Cu₄InGaAl₂O₈ [P2/m] was studied in MACE-MPA-0+D3(BJ) (machine-learned potential), where its G_VRH equals 55.83 GPa, its aggregate Young's modulus Y (VRH) equals 149.3 GPa, its largest normal-mode wavenumber at the simulation cell's Brillouin-zone center equals 726.6 cm⁻¹, its Cu₂InAlO₄–Cu₂GaAlO₄ mixing energy (Pnnm endmembers as reference) equals 17.13 meV/atom, its Poisson's ratio (Hill) equals 0.337 and its longitudinal sound speed in the polycrystalline material equals 6.324 km s⁻¹.

Within DFT-LDA, In₃P₂As [Imm2] is found to have a G_VRH of 31.87 GPa and an aggregate Young's modulus Y (VRH) of 82.56 GPa.

BiSbSe3 [R3m] was studied in PET-OMat-S+D3(BJ) (machine-learned potential), where its G_VRH equals 19.34 GPa, its aggregate Young's modulus Y (VRH) equals 49.83 GPa, its elastic modulus C11 equals 76.98 GPa, its elastic modulus C12 equals 24.88 GPa, its elastic modulus C13 equals 26.60 GPa and its elastic modulus C33 equals 49.66 GPa.

Within PET-OMat-S (machine-learned potential), TiNiGe2 [Pmn21] is found to have a G_VRH of 32.69 GPa, an aggregate Young's modulus Y (VRH) of 89.37 GPa, a Poisson's ratio (Hill) of 0.367, a longitudinal sound speed in the polycrystalline material of 4.713 km s⁻¹, a polycrystalline transverse sound velocity of 2.162 km s⁻¹ and an elastic-constant Debye temperature TD of 294.5 K.

Within PET-OMat-S (machine-learned potential), Pt₃Ni₅Si₈ [Pm] is found to have a G_VRH of 66.88 GPa, an aggregate Young's modulus Y (VRH) of 177.2 GPa and a Poisson's ratio (Hill) of 0.325.

Within MACE-MPA-0 (machine-learned potential), TaVN₂ [Imm2] is found to have a G_VRH of 122.8 GPa and an aggregate Young's modulus Y (VRH) of 326.1 GPa.

MgCd3Zn4O8 [Cm] was studied in MACE-MPA-0 (machine-learned potential), where its G_VRH equals 29.52 GPa and its aggregate Young's modulus Y (VRH) equals 81.06 GPa.

CdSnO₃ [C2/m] was studied in MACE-MPA-0+D3(BJ) (machine-learned potential), where its G_VRH equals 19.60 GPa, its aggregate Young's modulus Y (VRH) equals 55.25 GPa, its Poisson's ratio (Hill) equals 0.409, its longitudinal sound speed in the polycrystalline material equals 4.336 km s⁻¹, its polycrystalline transverse sound velocity equals 1.699 km s⁻¹ and its elastic-constant Debye temperature TD equals 239.9 K. Experiment gives CdSnO3 (perovskite structure, Pnma) a longitudinal speed of sound of 6.33 km/s (polycrystal) and a transverse speed of sound of 3.38 km/s (polycrystal).

KNaTaNbO₆ [Pmmm] was studied in GGA-PBEsol, where its G_VRH equals 115.8 GPa, its aggregate Young's modulus Y (VRH) equals 291.0 GPa, its largest normal-mode wavenumber at the simulation cell's Brillouin-zone center equals 893.5 cm⁻¹, its Poisson's ratio (Hill) equals 0.256, its longitudinal sound speed in the polycrystalline material equals 7.840 km s⁻¹ and its polycrystalline transverse sound velocity equals 4.491 km s⁻¹.

Within PET-OMat-S (machine-learned potential), Sn2GeCSi8 [Cm] is found to have a G_VRH of 39.36 GPa, an aggregate Young's modulus Y (VRH) of 98.86 GPa, a largest normal-mode wavenumber at the simulation cell's Brillouin-zone center of 580.6 cm⁻¹, a SnGeSi₄–SnCSi₄ mixing energy (Cm endmembers as reference) of 29.75 meV/atom, a Poisson's ratio (Hill) of 0.256 and a Vickers hardness (empirical model) of 5.943 GPa.

Within SevenNet-0 (machine-learned potential), Fe₅Co₄Pd [P4/mmm] (remark: doubtful: it relaxed to a cell whose proportions differ from the given one's by over 8%) is found to have a G_VRH of 40.18 GPa, an aggregate Young's modulus Y (VRH) of 106.8 GPa, an elastic modulus C11 of 142.3 GPa, an elastic modulus C12 of 57.61 GPa, an elastic modulus C13 of 110.4 GPa and an elastic modulus C33 of 162.1 GPa.

Sc₂TiSiO₇ [Cm] was studied in GGA-PBE, where its G_VRH equals 57.11 GPa, its aggregate Young's modulus Y (VRH) equals 151.0 GPa, its Poisson's ratio (Hill) equals 0.322, its longitudinal sound speed in the polycrystalline material equals 8.082 km s⁻¹ and its polycrystalline transverse sound velocity equals 4.144 km s⁻¹.